Computed values

formula, space group, system, method, remark, substitutional energy [eV]
Hf₃SnS₄Se₄, #156, "substitutional antimony on the sulfur site (Sb_S) (site 2 of 4), substituted fraction x = 1/12", r2SCAN+D3(BJ), -, 3.56
niobium subcarbide, #164, "substitutional bismuth on the niobium site (Bi_Nb), substituted fraction x = 1/18", hybrid DFT (HSE06), doubtful: it includes the strain energy of another functional's geometry, 4.41
plutonium dihydride, #225, "substitutional zirconium on the plutonium site (Zr_Pu), substituted fraction x = 1/8", DFT (PBEsol), not the ground state, -0.59
Ba₂LaRuO₆, #148, "substitutional rubidium on the barium site (Rb_Ba), substituted fraction x = 1/6", WC, not the ground state; doubtful: it includes the strain energy of another functional's geometry, 3.43
Hf₂Zr₂VN₅, #166, "substitutional boron on the nitrogen site (B_N) (next to 3 Hf and 3 Zr), substituted fraction x = 1/20", DFT (PBEsol), "doubtful: the cells may differ in a second way, such as a distortion that only some of them made, so their differences needn't come from the stated change", 2.43
LiAuP2, Cc, "Pd substituting for Au, 1 in 10", AM05, doubtful: it includes the strain energy of another functional's geometry, 0.11
wolframite-type MgMoO4, P2/c, "Pb substituting for Mo, 1 in 4", r2SCAN+rVV10, -, 8.88
Mg₆TiO₈, #225, "substitutional gallium on the magnesium site (Ga_Mg), substituted fraction x = 1/24", hybrid DFT (HSE06), -, 4.05
calcium scandate, #141, "substitutional sulfur on the oxygen site (S_O), substituted fraction x = 1/16", MACE-MPA-0+D3(BJ) (machine-learned potential), -, 3.38
CrAu₆In, #123, "substitutional cobalt on the chromium site (Co_Cr), substituted fraction x = 1/4", SevenNet-0 (machine-learned potential), not the ground state, 0.52
Pd₇SnP₂Te₂, #139, "substitutional chlorine on the tellurium site (Cl_Te), substituted fraction x = 1/4", DFT (r2SCAN), -, 0.00
Rh₇Pt, #225, "substitutional silver on the platinum site (Ag_Pt), substituted fraction x = 1/4", hybrid DFT (HSE06), -, 1.43
ordered ZnSe₀.₅Te₀.₅, #25, "substitutional chlorine on the selenium site (Cl_Se) (site 2 of 2), substituted fraction x = 1/6", DFT (r2SCAN), -, 1.39
Li₄Ba₃Bi₄, #12, "substitutional antimony on the bismuth site (Sb_Bi) (6-fold site), substituted fraction x = 1/12", hybrid DFT (HSE06), -, -0.28
InAlSb2, Pm, "Ga substituting for In (site 3 of 3), 1 in 12", DFT (r2SCAN), -, 0.06
Sr₅Bi₃, #193, "substitutional europium on the strontium site (Eu_Sr) (14-fold site), substituted fraction x = 1/20", SevenNet-l3i5 (machine-learned potential), -, -0.02
MgZnAl₄O₈, #160, "substitutional nitrogen on the oxygen site (N_O) (next to 2 Al, 1 Mg and 1 Zn), substituted fraction x = 1/16", SevenNet-l3i5+D3(BJ) (machine-learned potential), -, 5.59
α-calcium fluoride, -, "substitutional manganese on the calcium site (Mn_Ca), substituted fraction x = 1/8", r2SCAN+rVV10, -, 4.29
ordered K₁.₅Na₁.₅Bi, #156, "substitutional cesium on the potassium site (Cs_K) (next to 4 Bi, 1 K and 6 Na), substituted fraction x = 1/12", r2SCAN+D4, -, 0.34
Ti₃TaMo₈, #71, "substitutional lead on the molybdenum site (Pb_Mo) (next to 9 Mo, 2 Ta and 3 Ti), substituted fraction x = 1/24", hybrid DFT (HSE06), -, 1.93
InBiO₄, #65, "substitutional sulfur on the oxygen site (S_O) (next to 2 Bi and 1 In), substituted fraction x = 1/16", DFT (PBEsol), -, 2.66
K₂CdAsH, #11, "substitutional indium on the cadmium site (In_Cd), substituted fraction x = 1/8", OFR2, doubtful: it includes the strain energy of another functional's geometry, 0.80
Ca₄Sn₂N, #141, "substitutional carbon on the nitrogen site (C_N), substituted fraction x = 1/4", DFT (PBEsol), -, 3.22
rock-salt hafnium mononitride, #225, "substitutional lutetium on the hafnium site (Lu_Hf), substituted fraction x = 1/27", hybrid DFT (HSE06), doubtful, -0.33